PBEsol predicts that hexagonal PbLiSi (#194) has a lowest optical phonon frequency at Γ (imaginary shown as negative) of 39.74 cm-1.
rSCAN gives L11 CuPt (R-3m) (remark: doubtful: it includes the strain energy of another functional's geometry) a ΔHf of -0.17 eV atom⁻¹.
PET-OMAD-S (machine-learned potential) predicts that tetragonal InBAs2 (#115) ((001) in-plane biaxial strain of +1.5%) has a mean atomic volume of 20.4 A^3/atom.
PBEsol gives LaIn6 (P4/nbm) (+1.5% uniaxial strain along [100]) an average DOS within approximately ±0.4 eV of the Fermi level of 0.283 states/eV per atom and a tension-positive uniaxial stress of 1.203 GPa.
PBEsol predicts that Sn3GeO8 (P2) (+1% uniaxial strain along [010]) has a unit-cell edge length a of 4.627 Å, a cell length b of 5.709 Å, a unit-cell edge length c of 5.133 Å, a theoretical density of 6.820 g/cm³, a mean nearest-neighbor separation of 1.967 Å and a minimum distance from O to its nearest neighbors of 1.890 Å.
r2SCAN gives orthorhombic WNb (#65) a mean atomic volume of 16.8 A^3/atom.
PBEsol gives orthorhombic TiZrBa2O6 (#38) (remark: doubtful) a harmonic mean of the directional hole effective masses of 1.209 mₑ.
Stillinger-Weber (force field) predicts that trigonal ordered ZnS0.875Se0.125 (#156) ((0001) in-plane biaxial strain of +1.5%) has an E_strain of 3.099 meV atom⁻¹ and an average of the two in-plane principal stresses (tension taken as positive) of 1.676 GPa.
PBE gives hexagonal Ti3C2Al (#194) (remark: doubtful: it includes the strain energy of another functional's geometry) a ΔHf of -0.81 eV atom⁻¹.
revPBE+D3(BJ) predicts that In2PSb (R-3m) (on the lattice of In2AsSb) has an average DOS within approximately ±0.2 eV of the Fermi level of 0.545 states/eV per atom and a mean magnitude of the group velocity on the Fermi surface of 7.243 10⁵ m/s.
r2SCAN+SOC predicts that Ta3NbS7Se (P3m1) (+1.5% biaxial strain in the (0001) plane) (remark: doubtful) has an average DOS within approximately ±0.4 eV of the Fermi level of 0.627 states/eV per atom.
RPBE gives Cu2AgAl (Fm-3m) an average DOS within approximately ±0.2 eV of the Fermi level of 0.264 states/eV per atom and a mean magnitude of the group velocity on the Fermi surface of 12.47 10⁵ m/s.
GFN1-xTB (tight binding) gives monoclinic InB7P5As3 (#8) a mean atomic volume of 13.8 A^3/atom.
PBEsol+SOC gives tetragonal AlNb (#123) a calculated band-gap energy of 0.00 eV.
r2SCAN gives orthorhombic TiZrSiGe (#25) a ΔHf of -0.52 eV atom⁻¹.
LDA gives B1 SiC (remark: doubtful: it includes the strain energy of another functional's geometry) a ΔHf of 0.48 eV atom⁻¹. In the lab, SiC (3C, F-43m) shows a formation enthalpy of -66.9 kJ/mol (300 K).